Task: estimate the vdW-DF-cx result for the (001) surface of Ti4Pd4Zn (space group I4/mmm) (7.6 Å film).
Answer: near-Fermi-level density of states (DOS, window half-width ≈ 0.2 eV) 1.197 states/eV per atom

Q: What does MS-PBEl give for a freestanding sheet of AlAsSiS (space group P3m1, trigonal) (1 layer) (remark: doubtful)?
A: The electron affinity χ is 3.8 eV.

Q: What does r²SCAN+D3(BJ)-ATM give for the (100) face of dreyerite (bismuth vanadate) (7.3 Å film)?
A: The specific surface energy is 0.5 J/m^2.

Task: estimate the PET-OMat-S (machine-learned potential) result for NaLi3Au4Br8 (space group R-3m, rhombohedral).
Answer: cell volume per atom 30 Å³ per atom